Computed values

wz-AlN with a cation-site In concentration of 41.7%, fully relaxed, single Al28In20N48 SQS | HSE06 (remark: this method missed its lab check) | theoretical band gap (counting any defect levels): 2.90 eV
SiCl(CH3)3(ads) → SiCl(CH3)2(ads) + CH3(ads) on Co(0001) | RPBE//rev-vdW-DF2 (remark: the path may rise further; only an estimate, as no saddle converged; further bonds break past the saddle; the reactant is unbound in this method, so this means little) | Ea from the adsorbed reactant: 1.62 eV
the reaction C2H2* → 2 CH* on Si-terminated TaSi2(10-12) | r²SCAN+rVV10//rev-vdW-DF2 (remark: not checked against measurements) | reaction energy E_rxn, non-interacting separate adsorbates: -0.52 eV
α-cristobalite SiO2(101) surface with a single-silanol density of 4.9 nm⁻², reaction O-SiH(NMe2)2* → O-SiH2(NMe2)* + MeN=CH2 (β-hydride elimination; following O-H* + SiH(NMe2)3 → O-SiH(NMe2)2* + HNMe2; the grafted Si is bonded to one O of the surface), 1.63 nm² supercell | transition-state theory on ωB97M-V//r²SCAN+rVV10 with a CCSD(T) cluster correction (remark: not checked against measurements; a lower path may exist) | log10 of the rate coefficient for crossing the barrier, in s⁻¹, at 100 °C: -30.5 | log10 of the rate coefficient for crossing the barrier, in s⁻¹, at 200 °C: -21.5 | log10 of the rate coefficient for crossing the barrier, in s⁻¹, at 300 °C: -15.6 | log10 of the rate coefficient for crossing the barrier, in s⁻¹, at 400 °C: -11.4
H loss from adsorbed HCO to give CO* and H* on β-Mo2N(001) with Mo/N termination | harmonic transition-state theory on rev-vdW-DF2 (remark: this method missed its lab check on barriers) | log10 kf(200 °C) in s⁻¹: 10.5 | log10 kf(300 °C) in s⁻¹: 11.0 | log10 kf(400 °C) in s⁻¹: 11.3 | log10 of the reverse rate constant in s⁻¹ at 300 °C, per site at unit coverages: 7.7
anatase TiO2 (I4_1/amd, tetragonal), Mg-for-Ti substitution (MgTi), ground-state configuration in each charge state | HSE06 (remark: not checked against measurements) | relaxation volume at charge -2, Fermi level at the top of the valence band: 3.6 Å3 | relaxation volume ΔV_rel of the -2 charge state, Fermi energy at the conduction band edge: 4.1 Å3 | dE_f/dε_∥ ((001) biaxial strain, tension positive, charge state -2, EF = E_VBM): -159 meV/% | slope of defect formation energy vs. tensile strain, uniaxial stress along [100], charge -2, Fermi level at the valence band edge: -63 meV/%
gas-phase dissociative ionization e⁻ + InCl2(NMe2) → InCl(NMe2) + Cl⁺ + 2 e⁻ | CCSD(T)//ωB97X-D3(BJ) (remark: not checked against measurements) | thermodynamic threshold energy at 0 K: 16.65 eV
zinc-blende SiGe, interstitial Si (Si_i), ordered phase of the alloy, minimum-energy defect configuration at each q | r2SCAN (remark: not checked against measurements) | one third of the trace of the isotropic elastic dipole tensor, Tr(P)/3, in the +2 charge state with the Fermi energy at the valence-band edge (positive if the defect expands the lattice): 8.7 eV
amorphous mixed oxide of indium, gallium and zinc in the atomic proportions 4:1:1, 11 non-hydroxyl O atoms (those within 4 Å of the defect) at interstitial H (charge +1; as a hydroxyl; nearest metals In at 2.7 Å, Ga at 2.7 Å, In at 2.7 Å, In at 2.8 Å and In at 2.9 Å) | r2SCAN (remark: not checked against measurements; a learned potential made the glass; without the cell's charged background, about 0.2 eV higher per unit of positive charge) | mean initial-state chemical shift in O 1s binding energy with respect to the same sites in the defect-free host: 0.16 eV
gas-phase dissociative electron attachment e⁻ + IrCp(CO)(OH2) → Ir(CO)(OH2) + Cp⁻ | PBE0-D3(BJ)//ωB97X-D3(BJ) (remark: not checked against measurements) | thermodynamic threshold energy at 0 K: 1.12 eV
β-phase Si3N4 (0001) surface functionalized with NH2 at 6.0 groups/nm² and NH at 6.0 groups/nm², etch step (*N)2(*NH)SiF + PF5(g) → (*N)2SiF2···*NH(PF4) (PF5 adding across the Si-N back bond (to *NH)), cell area 1.50 nm² | r²SCAN+rVV10 (remark: other bonds change too; the saddle covers only a later part of the step) | Si-F distance at the transition state (a bond that the reaction forms): 1.89 Å | N-P distance at the transition state (a bond that the reaction forms): 1.69 Å | scissile F–P bond length in the transition structure: 2.41 Å
amorphous mixed oxide of indium, gallium and zinc in the atomic proportions 1:3:6, Zn atom (bonded to 4 O; 2.60 Å from the defect) at an O vacancy holding two H (charge +2; as one H on metal and a hydroxyl; the missing O was bonded to 1 Ga and 3 Zn; nearest metals Ga at 1.7 Å, Zn at 2.0 Å, Zn at 2.1 Å, Zn at 2.4 Å and Ga at 3.3 Å) | r2SCAN (remark: not checked against measurements; a learned potential made the glass; includes a lasting rearrangement of the glass; without the cell's charged background, about 0.2 eV higher per unit of positive charge; with the core hole its sign may differ) | initial-state contribution to the Zn 1s binding energy shift from the average over Zn atoms in the defect-free film: 0.07 eV | ΔEB(Zn 1s, initial state) with respect to the same site in the defect-free cell: 0.19 eV
gas-phase reaction InCl3 + H2S → InCl2(SH) + HCl | PBE0-D3(BJ) (remark: not checked against measurements; the saddle lies below the separated products; the barrier from the reactants' complex may be much higher) | enthalpy of activation at 298 K (one step, relative to separated reactants): -15.3 kJ mol⁻¹ | activation entropy at 298 K and 1 bar for a single step, relative to separated reactants: -143 J/(mol K)
bare tungsten(110), HfCl4 adsorbed on a full inhibitor layer of butylamine (bound by BuNH2 → C4H10N* + ½ H2; 6.1 per nm²), surface cell area 1.48 nm² | transition-state theory on optB88-vdW//r²SCAN+rVV10 (remark: not checked against measurements; with estimated vibrations) | log10 of the first-order rate constant for molecular desorption in s⁻¹ at 150 °C: 12.4
gaseous bis(cyclopentadienyl)dimethyltitanium (TiCp2Me2), C atom (bonded to H, 2 C and Ti; one of 10 alike), free molecule | PBEsol ΔSCF on r²SCAN+rVV10 geometries | C 1s binding energy (referenced to the vacuum level, calibrated to one measured line): 290.16 eV | ΔBE(C 1s) vs. gas-phase CH4 (reference C bonded to 4 H): -0.68 eV
underdense amorphous InGaZnO4 of density 4.75 g/cm³, O atom (neighbours Ga at 1.87 Å (which has 4 O), In at 2.11 Å (4 O), In at 2.12 Å (5 O); 3.29 Å from the defect) at an O vacancy (charge 0; the missing O was bonded to 3 In and 1 Ga; nearest metals In at 1.6 Å, In at 2.2 Å, In at 2.5 Å, Ga at 2.6 Å and Zn at 3.4 Å) | HSE06 ΔSCF on r²SCAN geometries (remark: not checked against measurements; a learned potential made the glass) | O 1s chemical shift in binding energy, referenced to the average of all O sites in the defect-free film: -0.43 eV
amorphous In-Ga oxide (In:Ga = 3:1), O atom (bonded to 3 In; 2.96 Å from the defect) at an O vacancy (charge 0; the missing O was bonded to 3 In; nearest metals In at 1.7 Å, In at 2.0 Å, In at 2.1 Å, In at 3.7 Å and In at 3.7 Å) | HSE06 on r²SCAN geometries (remark: such values missed their lab check; a learned potential made the glass; the structure isn't a minimum in HSE06; it may ionize in a larger cell) | ¹⁷O QCC (C_Q): 5.86 MHz
monoclinic HfO2 (P2_1/c, monoclinic), Ca-for-Hf substitution (CaHf), N↑ − N↓ equivalent to 1 μB at q = -1 and 0 μB at q = -2 | r2SCAN (remark: one charge is never the lowest (negative U)) | total mass-weighted distortion ΔQ (-1/-2): 0.94 amu^½ Å | largest single-atom relaxation between charge states -1 and -2: 0.04 Å
SiFClBr⁻ formation by electron attachment to gas-phase SiF2ClBr with loss of a neutral fluorine atom | ωB97M-V//ωB97X-D3(BJ) (remark: not checked against measurements) | thermodynamic threshold energy at 0 K: 3.70 eV
a 3-layer stack of H-MoTe2 in AbA CaC AbA stacking, sites lettered from the bottom, anions in capitals, doped by two symmetric gates, carriers at 300 K, atoms held fixed | rev-vdW-DF2 (remark: not checked against measurements) | fractional carrier population of layer 1 from the bottom at a p-type doping of 3×10¹³ cm⁻²: 0.37 | fractional carrier population of layer 2 from the bottom at a p-type doping of 3×10¹³ cm⁻²: 0.27 | fractional carrier population of layer 3 from the bottom at a p-type doping of 3×10¹³ cm⁻²: 0.37 | fractional carrier population of layer 1 from the bottom at a p-type doping of 1×10¹³ cm⁻²: 0.33 | fractional carrier population of layer 2 from the bottom at a p-type doping of 1×10¹³ cm⁻²: 0.35 | fractional carrier population of layer 3 from the bottom at a p-type doping of 1×10¹³ cm⁻²: 0.33
(Zn, Hf) co-doped layered hexagonal AlN with 16.7% Zn and 16.7% Hf on the cation sites, layers held flat, fully relaxed, single Al32Zn8Hf8N48 SQS | r²SCAN+rVV10 | average effective coordination number of N: 4.4 | mean bond distance of N to its bonded neighbours: 1.991 Å
Nb-for-Li substitution at a (11-20)-plane 180° domain wall in the R3c phase of LiTaO3, Y-type domain wall, defect charge +4, position (0.25, 0.25, 0.25) referred to the paraelectric parent's rhombohedral cell, one defect per 81 Å² in the wall plane | r²SCAN+rVV10 (remark: not checked against measurements) | domain-wall propagation barrier in the absence of the defect, at equal wall area: 0.130 eV
trisilylamine adsorbed on bare cubic TaN(100), distorted, molecular adsorption, coverage 0.65 nm⁻² | rev-vdW-DF2 (remark: the same calculation in r2SCAN+rVV10 missed its lab check; the thin slab distorts; the surface is metastable, as it has a lower form; at best metastable, as a reacted form is lower in r2SCAN+rVV10; a bond of the surface opens) | adsorption energy, defined as E(adsorbate/surface) − E(surface) − E(free adsorbate): -2.11 eV
gas-phase dissociation RuCp(SiH3)(CO)⁺ → RuCp(CO)⁺ + SiH3 | ωB97M-V//ωB97X-D3(BJ) (remark: not checked against measurements) | ΔE_diss(0 K): 2.67 eV